formula	symmetry	system	theory	remark	result
amorphous In-Ga-O with In:Ga = 2:1	-	Ga atom (neighbours O at 1.89, 1.89, 1.90 and 2.16 Å; H at 1.69 Å; nearest metal Ga at 3.09 Å; 1.69 Å from the defect) at interstitial H (charge -1; as H on metal; nearest metals Ga at 1.7 Å, In at 2.2 Å, In at 2.8 Å, Ga at 2.9 Å and Ga at 3.1 Å)	HSE06 on r2SCAN geometries	such values missed their lab check; a learned potential made the glass; the structure isn't a minimum in HSE06; usually not the lowest form at this charge	⁷¹Ga quadrupolar coupling constant C_Q -7.8 MHz; asymmetry parameter η of the electric field gradient tensor 0.79
AlSb (F-43m) at a substitutional S doping level of 5.4×10²⁰ cm⁻³ (Sb-site dopant fraction x = 3.12%)	-	periodic dopant array, charge state q = 0, cell fixed to the undoped r2SCAN+rVV10 lattice, no SOC	LAK on r2SCAN geometries	not checked against measurements; its carriers are neither clearly free nor bound	EV(doped) − EV(undoped) with the host cores aligned -0.054 eV; remaining spectral weight at the top of the valence band 95 %; S character of the VBM 0.6 %
m-hafnium oxide	-	vacancy–Ba complex (v_O–Ba_Hf), O sublattice position coordinated by 3 Hf atoms, mean separation 2.08 Å, total spin magnetization 0 μB (charge state 0), 1 μB (charge state -1)	HISS	-	offset ΔQ of the potential energy curve minima for charge states 0 and -1 4.21 amu^½ Å; maximum atomic displacement between charge states 0 and -1 0.40 angstrom
Al at the Cu/α-Al₂O₃ coincidence phase boundary, (111) plane of Cu against the O-terminated (0001) plane of α-Al₂O₃	-	areal solute density 1/0.72 nm⁻², commensurate 13:4 surface cells, θ = 13.9°, ε(Al₂O₃) = -4.2%, -4.2%	RPBE	not checked against measurements; an idealized interface, with no sites tried inside the Al2O3; a lower, rearranged form isn't counted; it has slipped into the other material's first layer; the host has moments that may be an artifact	minimum segregation energy over all sites, relative to a substitutional site in bulk Cu (negative if bound) -4.85 eV
α-Al₂O₃(0001) hydroxylated to 15.3 bridging OH/nm²	-	reaction O-H* + InCp → O-In* + CpH (first ligand exchange), computational cell spanning 1.37 nm^2	transition-state theory on HSE06-D3(BJ)//r2SCAN+rVV10	r2SCAN+rVV10 missed its lab check on barriers	log10 of the pseudo-first-order rate constant (s⁻¹) for reaction of a free site with the gas at 1 Torr and 100 °C -6.2; log10 of the pseudo-first-order rate constant (s⁻¹) for reaction of a free site with the gas at 1 Torr and 200 °C -4.5; log10 of the pseudo-first-order rate constant (s⁻¹) for reaction of a free site with the gas at 1 Torr and 300 °C -3.4; log10 of the pseudo-first-order rate constant (s⁻¹) for reaction of a free site with the gas at 1 Torr and 400 °C -2.6; log10 of the first-order rate constant in s⁻¹ for barrier crossing from the adsorbed state at 100 °C -3.5; log10 of the first-order rate constant in s⁻¹ for barrier crossing from the adsorbed state at 200 °C -0.1
hydroxylated monoclinic ZrO₂(1̄11) with 2.3 singly coordinated (terminal) OH, 2.3 bridging OH and 2.3 H₂O per nm²	-	reaction O-H* + Ti(OiPr)4 → O-Ti(OiPr)3* + iPrOH (first ligand exchange), 1.33 nm² simulation cell	RPBE//r2SCAN+rVV10	not checked against measurements	adsorption energy before reaction (negative if bound) 1.25 eV; net reaction energy including product desorption, from separated reactants to separated products 0.46 eV; reaction energy ΔE, separated reactants → separated products, at the most favorable site found 0.21 eV; E_rxn with the gaseous product still adsorbed, relative to the separated reactants 1.68 eV; product desorption energy -1.22 eV
reaction Pt(CH2CHCH2)2(g) → Pt(s) + 7/4 CH2CCH2(g) + 3/4 CH4(g)	-	-	CCSD(T) with measured sublimation enthalpies	-	ΔH(298 K) of reaction 0.53 eV
bare β-Ga2O3(010)	-	C atom (bonded to O and 2 C, and to O of the surface) of intact adsorbed hexafluoroacetylacetone (enol), coverage 0.73 per nm²	HSE06 ΔSCF on r2SCAN+rVV10 geometries	not checked against measurements; the surface is metastable, as it has a lower form; at best metastable, as a reacted form is lower; a bond of the surface opens	BE(C 1s) minus that of C bonded to O and 2 C in H(hfac) gas with non-H neighbors at 1.23, 1.43 and 1.54 Å -0.01 eV
clean (110) surface of tantalum	-	surface Ta atom (bonded to H and 10 Ta; 0.1 Å above the adsorbate-free surface's top heavy atom) beside reacted AlMe2Cl (split into C2H5Al (on Ta), H (on Ta) and Cl (on Ta)), at a coverage of 0.81/nm²	PBEsol ΔSCF on r2SCAN+rVV10 geometries	its lab check passed, but had no case like this; other products may be lower	Ta 4f7/2 binding energy (referenced to the Fermi level, calibrated to one measured line) 22.16 eV; Ta 4f7/2 BE shift from the substrate signal 0.59 eV
amorphous In-Ga-Zn oxide (In:Ga:Zn = 2:1:3)	-	O atom (bonded to 4 Zn at 1.90 to 2.14 Å), defect-free, quenched sample 5	r2SCAN with semicore states	such values missed their lab check; a learned potential made the glass	¹⁷O quadrupole coupling constant (C_Q) -2.75 MHz
α-quartz silica	-	Na–Zr complex (Naᵢ–Zr_Si), charge state 0, total spin 1/2, approximate point group C1	r2SCAN on HSE06 geometries	this charge is never the stable one	integrated spin density summed over all Na sites 0.01 electrons; integrated spin density summed over all O sites 0.31 electrons; integrated spin density summed over all Si sites 0.03 electrons; integrated spin density summed over all Zr sites 0.65 electrons
diamond-cubic Ge	Fd-3m	Al on Ge's site next to interstitial H, at the measured lattice, charge 0, Cs symmetry, local vibrational mode: the 5th highest of 5, a bend or wag of H across its bonds to Ge and Al	r2SCAN	the cell may be too small	fractional contribution of the defect's hydrogen atom to the kinetic energy of the mode 0.72; normalised kinetic energy distribution (KED) weight of the Ge atom contributing more to the mode out of 2 nearby 0.08; modal KE fraction (nearby Ge, lower value of 2) 0.08; angular deviation from ⟨110⟩ of the motion of the hydrogen atom in the defect 0 degrees
hexagonal lanthanum oxide	P3̄m1	H–Al complex (Hᵢ–Al_La), charge 0, spin 1/2, about C1 symmetry, nucleus: La with 7 O at 2.41 to 2.99 Å, 3.8 Å from the atom with the most spin	PBEsol on HSE06 geometries	this charge is never the stable one; the cell is far too small for this state	net spin within the atom's Voronoi cell 0.116 electrons
a Ga vacancy with added 2 H near the interface of Al2O3 on GaN(0001)	-	3.4 Å into the GaN from interface 1, the Ga face, (0001), of GaN against Al2O3	HSE06	one site in one model; not checked against measurements	binding energy against dissociation into 2 free H atoms (positive = bound), with charge 0 conserved 9.77 eV; binding energy against dissociation into 2 free H atoms (positive = bound), with charge -1 conserved 10.24 eV; dissociation energy into 2 free H atoms, Fermi level at the CBM of GaN 7.24 eV
protonolysis reaction Rh(CH₂CHCH₂)(CO)₂(g) + PH₃(g) → Rh(PH₂)(CO)₂(g) + CH₃CHCH₂(g)	-	-	r2SCAN-D4//ωB97X-D3(BJ)	the same calculation in ωB97M-V missed its lab check on activation energies	singlet TS enthalpy at 298 K with respect to the isolated reactants (step 2 of 2) 70.1 kJ/mol
HfSiO₄ with an amorphous structure	-	reaction Hf-O + CH3OH → Hf-OCH3 + H-O of one molecule with one Hf-O bond, attack at the Hf of one HfO6 unit, 1.87 Å bond picked for low final-state energy, leaving O shared by 2 Hf with a bridging angle of 149°	r2SCAN+rVV10	this method missed its lab check on reaction energies; a learned potential made the glass; other bonds change too; the search is unsure in glasses with a metal; the attacked bond doesn't fully break	energy of reaction from the separated gas molecule and glass, negative when energetically favored -1.50 eV
a shorted capacitor of polar (Pca21) Hf0.5Zr0.5O2 (001) between Mo(110) electrodes	-	8 cation planes thick, ordered alloy, bcc Mo strained to fit the film, abrupt single-domain model, polarization counted from cubic fluorite, with Zn in place of all the outermost cations and 1 O removed for each outermost cation at its top interface, polarized toward the top interface, planes counted from the interface that the polarization points away from	r2SCAN+rVV10	not checked against measurements; the film became distorted at an interface	local density of states at the Fermi energy in cation plane 7 0.010 per eV per cation; local density of states at the Fermi energy in cation plane 8 0.075 per eV per cation
ordered Hf₀.₅Zr₀.₅O₂	Pc	Ta–N complex (Ta_Hf–N_O), ordered phase of the alloy, minimum-energy defect configuration at each q	DD-r2SCAN	not checked against measurements	relaxation volume for q = -2, EF at the VBM 5.4 Å³; V_rel (q = -2, EF = CBM) 1.1 Å³; gradient of formation energy against tensile biaxial strain, (001) plane, charge -2, p-type limit (EF at VBM) -71 meV/%; strain derivative of the defect formation energy under uniaxial tension along [100], charge state -2, Fermi level at the VBM 21 meV/%
gas-phase dissociative ionization e⁻ + BCl2(OSiMe3) → BCl2 + OSiMe3⁺ (rearranged) + 2 e⁻	-	-	CCSD(T)//ωB97X-D3(BJ)	not checked against measurements	thermochemical threshold Eth(0 K) 12.56 eV
cubic scandium trialuminide	Pm3̄m	interstitial Br diffusion, ground state Br on an Al site with the Al atom pushed out, 1 bar each of HBr and H₂, dilute limit, no compound formation	PBEsol + harmonic transition-state theory on rescaled r2SCAN geometries and vibrations	not checked against measurements; the small cell strains the saddle, raising its energy	log10 permeability in atoms/(m·s) at 100 °C -60.9; log10 permeability in atoms/(m·s) at 400 °C -26.2; log10 permeability in atoms/(m·s) at 800 °C -10.0
bilayer of GaSe-type GaInSe2 (Se-In-Ga-Se from the bottom) on ZrSe2 in AbC BaaB stacking	-	stacking listed bottom to top, anions in uppercase, layers strained to a common in-plane lattice constant	rev-vdW-DF2	not checked against measurements	Δφ (electrostatic potential in vacuum, above minus below) 211.1 mV; wavenumber of the rigid-layer shear mode 10.6 cm⁻¹; wavenumber of the rigid-layer breathing mode 27.2 cm⁻¹
O vacancy with 2 La in place of 2 Hf beside it near the interface of amorphous HfO2 on monolayer WS2	-	z = 1.1 Å into amorphous HfO₂, with z = 0 at interface 1	HSE06+D3(BJ)	one site in one model; a nearby site is lower; a lower state of another sort isn't counted; involves a charge at which the stack's own anions bond to each other; this method missed its lab check	thermodynamic charge transition level ε(+2/0) relative to the valence band maximum of monolayer WS₂ 0.08 eV
gallium arsenide	-	Ti interstitial defect, charge +1, spin 3/2, about Td symmetry, nucleus: Ga with 4 As at 2.45 to 2.46 Å, 8.39 Å from the atom with the most spin, mean of 24 alike	r2SCAN on HSE06 geometries	the isotropic part lacks core polarization; in a test radical the isotropic part was over 25% off the all-electron value	⁶⁹Ga isotropic hyperfine coupling 2.45 MHz; dipolar hyperfine coupling T(⁶⁹Ga) (A∥ = A_iso + 2T) 0.13 MHz
amorphous In-Zn-O with In:Zn = 1:5	-	O atom (bonded to 1 In and 3 Zn; 3.88 Å from the defect) (the lower in coupling of 2 such) at interstitial H (charge +1; as a hydroxyl; nearest metals Zn at 2.3 Å, Zn at 2.4 Å, Zn at 2.8 Å, Zn at 2.8 Å and Zn at 2.8 Å)	r2SCAN	such values missed their lab check; a learned potential made the glass	¹⁷O quadrupole coupling constant (C_Q) -3.28 MHz; asymmetry parameter η of the electric field gradient tensor 0.76
amorphous silicon nitride with excess silicon and 13 at.% incorporated H (SiN:H, simulated as Si₅₂N₅₆H₁₆)	-	reaction Si-Si + HCl → Si-Cl + H-Si of one molecule with one Si-Si bond, at one representative 2.28 Å bond, attacked Si coordinated to 2 N and 2 Si, leaving Si coordinated to 2 N and 2 Si at 86°, 102° and 119° to that bond	transition-state theory on r2SCAN+rVV10	not checked against measurements; the glass is a bond-switching model; other bonds change too; the highest of 2 saddles; the attacked bond doesn't fully break; no tunnelling or back reaction	lg A at 900 °C (prefactor A in s⁻¹, incl. ZPVE contribution) 13.3
α-PdCl₂(110) surface	-	reaction Pd(THF)* + THF(g) → Pd(THF)2* at a top Pd atom (originally bonded to 4 Cl), in-plane supercell area: 1.55 nm2	rev-vdW-DF2//r2SCAN+rVV10	not checked against measurements; a state may be metastable	reaction energy for uptake of the ligand -0.60 eV
β-Si₃N₄(0001) with 6.0 × 10¹⁴ NH₂/cm² and 6.0 × 10¹⁴ NH/cm²	-	etch step (*N)2(*NH)TiF + HF(g) → (*N)2TiF2···*NH2 (HF adding across the Ti-N back bond (to *NH); Ti in place of the reacting Si atom), lateral cell size: 1.50 nm²	transition-state theory on rev-vdW-DF2//r2SCAN+rVV10	r2SCAN+rVV10 missed its lab check on barriers	log₁₀[r(1 Torr, 250 °C)/s⁻¹] for reaction from the gas phase (r per free site) 2.2; log₁₀[r(1 Torr, 600 °C)/s⁻¹] for reaction from the gas phase (r per free site) 2.5; base-10 logarithm of the first-order rate constant in s⁻¹ for reaction of the adsorbed reactant at 25 °C 0.5; base-10 logarithm of the first-order rate constant in s⁻¹ for reaction of the adsorbed reactant at 250 °C 5.7; base-10 logarithm of the first-order rate constant in s⁻¹ for reaction of the adsorbed reactant at 600 °C 8.6
gas-phase ligand exchange MoO2(acac)2 + SiH3N(CH3)2 → MoO2(N(CH3)2)(acac) + SiH3OC(CH3)(CHC(CH3)(O))	-	acac: acetylacetonate	transition-state theory with Eckart tunneling on r2SCAN-D4//ωB97X-D3(BJ)	not checked against measurements	log10 of the bimolecular rate constant in cm³/(molecule·s) at 100 °C (high-pressure limit) -27.9; log10 of the bimolecular rate constant in cm³/(molecule·s) at 200 °C (high-pressure limit) -25.7; log10 of the bimolecular rate constant in cm³/(molecule·s) at 300 °C (high-pressure limit) -24.2; log10 of the bimolecular rate constant in cm³/(molecule·s) at 400 °C (high-pressure limit) -23.2
Zn-substituted CaTiO₃ perovskite (1 Zn replacing Ti, 1 O vacancy, 8-f.u. cell)	-	most stable configuration found, fully relaxed, P1 symmetry, pseudocubic a ≤ b ≤ c	PBEsol	not checked against measurements	a-axis lattice constant 3.801 angstrom; unit cell parameter b 3.817 angstrom; unit cell parameter c 3.820 angstrom; V/Z 55.42 Å³; mean octahedron–anion–octahedron bond angle 153.3 degrees; maximum lattice angle deviation from 90° 1.2 degrees
a bilayer of WSSe (Se-W-S from the bottom) on WSSe (S-W-Se from the bottom) in AbA BcB stacking	-	at +2% biaxial strain, sites lettered from the bottom, anions in capitals	r2SCAN+rVV10	not checked against measurements	sheet density of electrons donated by the lower layer to the upper layer 1.27 ×10¹² cm⁻²
all-amorphous HfO₂-on-InGaZnO₄ stack	-	Hf atom (bonded to 5 O at 1.98 to 2.17 Å and 1 F at 2.72 Å; bonded to the added F; 0.9 Å into the amorphous HfO2 from the interface) at an O vacancy with added F (charge +1; 0.9 Å into the amorphous InGaZnO4 from the interface) in a stack	r2SCAN ΔSCF on HSE06 geometries	atoms' shifts narrowly missed their lab check; one small model of the interface; includes a wider rearrangement of the stack; the frozen core made Hf's shifts 21% too large in test molecules	core-level shift (CLS) of Hf 4f from its mean binding energy inside the pristine (defect-free) amorphous HfO₂ 0.21 eV
TiN(111) with a complete NH monolayer at the would-be N positions	-	F atom (in F4S, which has no bond to the surface; bonded to S; accepting an H bond from N; one of 2 alike) of reacted SF6 (split into F4S (with no bond to the surface) and 2 × F (on Ti)), at a coverage of 1.08/nm²	RPBE ΔSCF on r2SCAN+rVV10 geometries	its lab check passed, but had no case like this; an idealized termination; other products may be lower; a charge-transfer final state, so the main line may lie higher	F 1s binding energy (referenced to the Fermi level, calibrated to one measured line) 685.24 eV